DFT results

r2SCAN+rVV10 gives cubic GaN(100)/cubic BaO(100) a work of interfacial separation of 2.01 J/m^2, a smallest cross-interface atomic separation of 1.87 Å and an interfacial dipole energy of 1.56 eV.
r2SCAN+rVV10 with HSE06 band edges predicts that a MoxW1−xSe2 (x = 0.75)/WSSe heterobilayer has a conduction band offset E_c(Mo0.75W0.25Se2) − E_c(WSSe) of -0.413 eV.
r2SCAN+rVV10 with HSE06 band edges predicts that a tetragonal AgAlS2(101)/cubic AlSb(110) heterostructure has a valence band offset E_v(AgAlS2) − E_v(AlSb) of -1.43 eV and a conduction band offset E_c(AgAlS2) − E_c(AlSb) of 0.207 eV.
r2SCAN+rVV10 gives TiN(001) on Ta2O5(110) (B-type pentoxide structure) (remark: this method failed a lab check: a work of adhesion's change between two substrates) a work of separation (WoS) of 1.28 J/m^2, a work of adhesion (capped at twice the metal surface energy) of 1.28 J/m^2 and an equilibrium contact angle of 106 °.
r2SCAN+rVV10 with HSE06 band edges predicts that cubic CaO(100) covered by cubic Pb(100) (remark: this method failed a lab check: a barrier's change between two metals on one substrate) has an n-type SBH of 2.32 eV and a p-type SBH of 2.99 eV.
r2SCAN+rVV10 with HSE06 band edges gives Immm Rb2PtS2(001) on P-3m1 La2O3(01-11), fit 3 a valence band offset E_v(Rb2PtS2) − E_v(La2O3) of 2.40 eV and a conduction band offset E_c(Rb2PtS2) − E_c(La2O3) of -0.465 eV.
r2SCAN+rVV10 gives tetragonal AlInP2(112) [zincblende (110)]/tetragonal BAsO4(100) a work of interfacial separation of 0.656 J/m^2, a smallest cross-interface atomic separation of 1.60 Å and an interfacial dipole energy of -0.923 eV.
r2SCAN+rVV10 with HSE06 band edges predicts that Fm-3m Cu(111) on P-3m1 BaMg2Bi2(0001) (remark: this method failed a lab check: a barrier's change between two metals on one substrate) has an n-type SBH of 0.195 eV.
r2SCAN+rVV10 gives Fm-3m TbAs(100) on P63/mmc Tb(10-10) a work of interfacial separation of 1.65 J/m^2, a smallest cross-interface atomic separation of 2.76 Å and a contact potential across the interface of 0.577 eV.
r2SCAN+rVV10 with HSE06 band edges gives orthorhombic InS(010) covered by cubic SmRh(100), coincidence cell 2 (remark: this method failed a lab check: a barrier's change between two metals on one substrate; 4f levels left out) an n-type SBH of 0.867 eV and a p-type SBH of 1.02 eV.
r2SCAN+rVV10 predicts that P4/mbm YB4(001) on Fm-3m Cu(100) has a work of interfacial separation of 3.07 J/m^2, a smallest cross-interface atomic separation of 2.05 Å and a contact potential across the interface of 0.0416 eV.
r2SCAN+rVV10 with HSE06 band edges predicts that the PtTe/single-layer PtSe2 junction (remark: this method failed a lab check: a barrier's change between two contacts, against spectra) has an n-type SBH of 0.885 eV and a p-type SBH of 0.856 eV.